DFT results

| Compound | Case | Theory | Remark | Result |
|---|---|---|---|---|
| pristine (100) facet of Cu | ordered monolayer of the thiol C2H6S (R-SH → RS* + ½ H2, R = ethyl), 5.26 molecules per nm², 2 per cell | rev-vdW-DF2 | not checked against measurements; without the metal adatoms that real thiolates bind | reaction energy per molecule relative to the uncoated surface and gas-phase molecules (negative = favorable) -1.50 eV; reaction energy per unit area relative to the uncoated surface and gas-phase molecules (negative = favorable) -7.9 eV/nm² |
| pristine m-HfO2(-111) | ordered monolayer of the phosphonic acid C6H6F9O3P (R-PO(OH)2 → RPO3H* + H*, R = 1H,1H,2H,2H-perfluorohexyl, H* on a surface anion), 3.44 molecules per nm², 3 per cell | rev-vdW-DF2 | not checked against measurements | reaction energy per molecule relative to the uncoated surface and gas-phase molecules (negative = favorable) -3.58 eV; reaction energy per unit area relative to the uncoated surface and gas-phase molecules (negative = favorable) -12.3 eV/nm² |
| adsorbate-free α-Al2O3(0001) | ordered monolayer of the thiol C6H5F9S (R-SH → RS* + H*, R = 1H,1H,2H,2H-perfluorohexyl, H* on a surface anion), 2.04 molecules per nm², 2 per cell | rev-vdW-DF2 | not checked against measurements | reaction energy per molecule relative to the uncoated surface and gas-phase molecules (negative = favorable) -2.31 eV; reaction energy per unit area relative to the uncoated surface and gas-phase molecules (negative = favorable) -4.7 eV/nm² |
| bare W(110) | ordered monolayer of the phosphonic acid C4H11O3P (R-PO(OH)2 → RPO3H* + ½ H2, R = butyl), 4.72 molecules per nm², 1 per cell | r2SCAN+rVV10 on rev-vdW-DF2 geometries | not checked against measurements | reaction energy per molecule relative to the uncoated surface and gas-phase molecules (negative = favorable) -3.33 eV; work function of the unfunctionalized surface 5.02 eV |